Simulation summary

Crystal, System, Theory, Remark, Result
Mo(cyclo[C(CH2)CHCHCHCHCH])(PhMe) adsorbed on Mo(110) precovered with 9.1 O per nm², supercell area of 1.75 nm², rev-vdW-DF2, -, total net Bader charge summed over the adsorbate atoms -0.63 e; Δφ on adsorption -1.30 eV; largest harmonic frequency of the adsorbed species 3135 cm⁻¹
MoF6 adsorbed on silicon-terminated Mo3Si(110) after deposition of 8.9 at./nm² of silicon, supercell area of 1.35 nm², rev-vdW-DF2, -, total net Bader charge summed over the adsorbate atoms -1.57 e; Δφ on adsorption 0.65 eV; largest harmonic frequency of the adsorbed species 688 cm⁻¹
"GaMe3 adsorbed on bare Si(111), with adatoms and rest atoms (2×2)", "non-dissociative adsorption, θ = 0.65 nm⁻²", r2SCAN+rVV10, "at best metastable, as a reacted form is lower in r2SCAN+rVV10", "q_ads (Bader, net) -0.21 e; ΔE_vac on adsorption 0.29 eV"
CH2CH2OH adsorbed on Ru(0001) precovered with 1.9 (Cp) per nm², 1.59 nm² cell, rev-vdW-DF2, -, total net Bader charge summed over the adsorbate atoms -0.32 e; Δφ on adsorption -0.28 eV; largest harmonic frequency of the adsorbed species 3446 cm⁻¹
Ti(CH3CH(CH2)O)(CH3CH(CH3)O)3 adsorbed on Si/Ti-terminated C54-TiSi2(131) (axes a < b < c), -, rev-vdW-DF2, -, total net Bader charge summed over the adsorbate atoms -1.46 e; adsorption-induced work function change at a coverage of one adsorbate per 1.84 nm² -0.91 eV; largest harmonic frequency of the adsorbed species 3021 cm⁻¹
Al(CH3CH(CH2)CH3)(EtCp) adsorbed on Al/Ru-terminated RuAl(110), -, rev-vdW-DF2, "an adsorbate's ring lies on the surface, and has nearly left its metal; some starts fell apart, so it may be short-lived", total net Bader charge summed over the adsorbate atoms 0.05 e; adsorption-induced work function change at a coverage of one adsorbate per 1.77 nm² -0.50 eV; largest harmonic frequency of the adsorbed species 3076 cm⁻¹
TiBr4 adsorbed on the Al-terminated (110) face of Al3Ti after preadsorption of 3.6 CH3CH(CH2)CH3 species per nm², supercell area of 1.4 nm², rev-vdW-DF2, the program warned about an electronic state; an adsorbed state may be short-lived, total net Bader charge summed over the adsorbate atoms -0.19 e; Δφ on adsorption 0.41 eV; largest harmonic frequency of the adsorbed species 374 cm⁻¹
CH3CHOH adsorbed on Rh(111) precovered with 1.9 (Cp) per nm², 1.57 nm² cell, rev-vdW-DF2, -, total net Bader charge summed over the adsorbate atoms -0.13 e; Δφ on adsorption -0.11 eV; largest harmonic frequency of the adsorbed species 3341 cm⁻¹